Zr-Nb-Ni compound ZrNbNi₂ (space group Pm, no. 6)
functional: PBEsol+SOC
DOS near EF (about ±0.2 eV): 1.090 states/eV per atom
avg. Fermi velocity vF: 1.879 10⁵ m/s

SbAl (space group I4₁/amd, no. 141)
functional: DFT (PBE)
DOS near EF (about ±0.2 eV): 0.526 states/eV per atom
avg. Fermi velocity vF: 10.34 10⁵ m/s
direction-averaged ωp: 8.443 eV
ħω_p,ab: 9.041 eV
c-axis Drude plasma frequency: 7.099 eV
direction-averaged ρλ: 8.206 10⁻¹⁶ Ω m²

Sn₂SeTe₃ (space group P3m1, no. 156)
functional: DFT-LDA
DOS near EF (about ±0.2 eV): 0.564 states/eV per atom

Ta-Nb-Co compound TaNbCo₄ (space group F-43m, no. 216), uniaxial [001] strain of -0.8%
functional: DFT (PBE)
DOS near EF (about ±0.2 eV): 1.521 states/eV per atom
spin polarization near the Fermi level: -12.15 %
largest local spin magnetic moment μ_spin: 0.259 μB
elastic strain energy: 0.725 meV atom⁻¹
stress along the uniaxial loading direction (positive for tension): -2.152 GPa

Ta-W compound Ta₂W₃ (space group Fmmm, no. 69), (010)-plane biaxial strain: -1.2%
functional: DFT (PBEsol)
DOS near EF (about ±0.2 eV): 0.519 states/eV per atom
elastic strain energy: 6.217 meV atom⁻¹
⟨σ∥⟩ (tension positive): -5.424 GPa

HfZr3N4 (space group Cmmm), +2.25% shear strain between [100] and [001]
functional: optB88-vdW
DOS near EF (about ±0.2 eV): 0.335 states/eV per atom

Co2AgSn (space group Fm-3m)
functional: LAK
remark: not the ground state; doubtful: the cell isn't fully relaxed
DOS near EF (about ±0.2 eV): 1.693 states/eV per atom
avg. Fermi velocity vF: 2.229 10⁵ m/s
spin polarization near the Fermi level: -84.39 %
largest local spin magnetic moment μ_spin: 1.938 μB

Na₂NiO₆ (sodium nickel oxide) (space group R-3, no. 148)
functional: DFT (PBE)
DOS near EF (about ±0.2 eV): 0.444 states/eV per atom
spin polarization near the Fermi level: -19.77 %

GeCSi6 (space group Cm), -2.4% biaxial strain in the (100) plane
functional: r2SCAN meta-GGA
DOS near EF (about ±0.2 eV): 0.083 states/eV per atom
elastic strain energy: 15.34 meV atom⁻¹
⟨σ∥⟩ (tension positive): -5.748 GPa

Sr-Ga-Al compound SrGa₂Al₂ (space group C2/m, no. 12)
functional: r²SCAN+rVV10
DOS near EF (about ±0.2 eV): 0.217 states/eV per atom

CuSr₂O₂Br₂ (space group I4/mmm, no. 139), (100)-plane biaxial strain: -2.4%
functional: PBE+D3(BJ)
DOS near EF (about ±0.2 eV): 0.132 states/eV per atom
elastic strain energy: 6.586 meV atom⁻¹
⟨σ∥⟩ (tension positive): -2.184 GPa

CoLi₂GeO₄ (space group P2/m, no. 10)
functional: WC
DOS near EF (about ±0.2 eV): 0.375 states/eV per atom
spin polarization near the Fermi level: -99.27 %
largest local spin magnetic moment μ_spin: 2.548 μB